Pt2 Ru1 [P-3m1, #164] by PET-OMAD-S (machine-learned potential) (remark: without LO-TO splitting) -> highest-frequency Γ mode without LO–TO splitting 203 cm-1